Calculated properties

Task: estimate the DFT-PBE result for In2GaAlO4 (space group P312).
Answer: formation energy -1.8 eV/atom

Task: estimate the DFT-PBE result for ScGa3C (space group Pm-3m).
Answer: mean atomic volume 17 A^3/atom

Task: estimate the Stillinger-Weber (force field) result for CdHg2ZnTe4 (space group Pmm2) (-1.2% strain applied along the [001] axis).
Answer: energy relative to the unstrained structure 0.521 meV/atom and applied uniaxial stress (σ > 0 for tension) -0.428 GPa

Q: What does PET-OMat-S (machine-learned potential) give for Fe2CoIn (space group P4/mmm) (remark: without LO-TO splitting)?
A: The top zone-centre optical mode is 249 cm-1.